Simulation summary

Calculations on gallium niobate (space group P2/c) with GGA-PBEsol yield a static refractive index n(0) averaged over directions of 2.344.

With PET-MAD-S 1.6 (machine-learned potential), we obtain for ordered Sn$_{0.4}$Ge$_{0.6}$ (space group R-3m) an enthalpy of formation of 0.07 eV/atom.

With GGA-PBEsol, we obtain for Ba2Cu2Cd2S5 (space group C2/m) (-2% uniaxial strain along [001]) a lowest zone-centre optic mode frequency (negative when imaginary) of 37.34 cm^-1.

Calculations on ordered LiMg$_{0.5}$Hg$_{0.5}$N (space group R3m) with PET-OMat-S (machine-learned potential) yield a shear modulus (VRH average) of 48.40 GPa, a VRH-averaged elastic modulus E of 121.7 GPa, a C$_{11}$ of 143.1 GPa, a C$_{12}$ of 38.25 GPa, a C$_{13}$ of 68.27 GPa and a C$_{33}$ of 117.1 GPa.